First-principles data

| Compound | Symmetry | Case | Functional | Remark | Result |
|---|---|---|---|---|---|
| amorphous Ga2O3 | - | O atom (bonded to 3 Ga; 2.86 Å from the defect) at an O vacancy holding two H (charge 0; as two H on metals; the missing O was bonded to 3 Ga; nearest metals Ga at 1.8 Å, Ga at 1.9 Å, Ga at 2.0 Å, Ga at 2.8 Å and Ga at 3.2 Å) | HSE06 on r²SCAN geometries | such values missed their lab check; a learned potential made the glass | oxygen-17 quadrupolar coupling C_Q 6.87 MHz |
| reaction TiCpCl3* → TiCl3* + (Cp)* on Si/Ti-terminated Ti5Si3(0001) | - | - | rev-vdW-DF2 | this method missed its lab check; the program warned about an electronic state; it probably has a faster way to split; the saddle is mainly another motion than the bond's breaking | intrinsic activation energy of the surface step, from the adsorbed reactant 1.34 eV; TS energy vs. gas-phase reactant -1.23 eV |
| a-In–Ga–Zn–O with cation ratio In:Ga:Zn = 4:1:1 | - | O atom (bonded to 2 In and 1 Zn; 1.85 Å from the defect) at an O vacancy holding two H (charge +2; as one H on metal and a hydroxyl; the missing O was bonded to 4 In; nearest metals In at 2.1 Å, In at 2.3 Å, In at 2.5 Å, In at 2.6 Å and Ga at 3.3 Å) | DFT (r2SCAN) | not checked against measurements; a learned potential made the glass; without the cell's charged background, about 0.2 eV higher per unit of positive charge; with the core hole its sign may differ | initial-state oxygen 1s core-electron binding energy minus its mean value in the film without defects 0.52 eV; change in the atom's initial-state O 1s binding energy on introducing the defect 0.87 eV |
| solid Hg(SiMe3)2 | - | molecular crystal, space group Ccce, 4 formula units per primitive cell | r²SCAN-D4//rev-vdW-DF2 | the same calculation in rev-vdW-DF2 missed its lab check on differences between like compounds | sublimation energy at 0 K without ZPE 88.9 kJ/mol; latent heat of sublimation at 298 K 84.5 kJ/mol; static sublimation energy (D4 dispersion term only) 51.4 kJ/mol |
| Al7BN8 | Cm | Ba substituting for Al (Ba_Al), ordered alloy, Wyckoff position 4b, coordinated by 4 N at an average distance of 1.90 Å | r²SCAN with HSE06 band edges | an unsure finite-size correction; the host's gap may be too narrow; this method missed its lab check | E(3+/2+) - E_VBM 0.78 eV; E_CBM - E(3+/2+) 4.31 eV |
| the gas-phase dissociative electron attachment e⁻ + Cr(CO)5(N2) → Cr(CO)5⁻ + N2 | - | - | PBE0-D3(BJ)//ωB97X-D3(BJ) | not checked against measurements | minimum energy thermochemically required for the reaction at 0 K -1.28 eV |
| Hf0.5Zr0.5O2 in the polar orthorhombic Pca2_1 phase | - | (011) film, biaxial strain ε = +2%, one Hf16Zr16O64 quasirandom cell, lowest-lying unconstrained +P to −P path found, 32 f.u. | DFT (r2SCAN) | not checked against measurements | energy barrier to polarisation reversal, ΔEb 25.6 meV per formula unit |
| bare Cu(100) substrate | - | ordered monolayer of the thiol C6HF5S (R-SH → RS* + ½ H2, R = pentafluorophenyl), 3.16 molecules/nm², 2 per cell | BEEF-vdW on rev-vdW-DF2 geometries | this kind of calculation missed its lab check; without the metal adatoms that real thiolates bind; such changes were mostly too negative | work function change upon coating 0.51 eV |
| β-Si3N4(0001) at surface densities of 6.0 F nm⁻² and 6.0 NH nm⁻² | - | etch step (*N)2SiF2 + H(g) → (*N)SiF2• + *NH (H• breaking the Si-N back bond, from the N side; once the site has reacted with 1 HF; the site also has a dative bond to *NH2), periodic slab with a lateral area of 1.50 nm² | RPBE//r²SCAN+rVV10 | not checked against measurements | adsorption energy ΔE_ads of the unreacted species (more negative = more strongly bound) 0.05 eV; relative energy of the product (separated reactants = 0) 0.89 eV; reaction energy from separated reactants to product at the most favorable site found -0.28 eV |
| gaseous GeMe3(StBu) | - | name: (tert-butanethiolato)trimethylgermane | binary-encounter-Bethe (BEB) theory on G0W0 levels//ωB97X-D3(BJ) | not checked against measurements | total electron impact ionisation cross-section at 10 eV 0.398 Å²; total electron impact ionisation cross-section at 12 eV 1.62 Å²; total electron impact ionisation cross-section at 15 eV 4.80 Å²; total electron impact ionisation cross-section at 20 eV 11.9 Å²; total electron impact ionisation cross-section at 30 eV 21.5 Å²; total electron impact ionisation cross-section at 50 eV 28.6 Å² |
| gaseous Si(nPr)F2 | - | name: difluoro(propyl)silicon | binary-encounter-Bethe (BEB) theory on G0W0 levels//ωB97X-D3(BJ) | not checked against measurements | E(σ_max) for electron-impact ionization 83 eV |
| gas-phase dissociative ionization e⁻ + TeH(NHtBu) → Te(NHtBu)⁺ + H + 2 e⁻ | - | - | r²SCAN-D4//ωB97X-D3(BJ) | not checked against measurements; a ground state's spin is unsure | minimum energy thermochemically required for the reaction at 0 K 9.87 eV |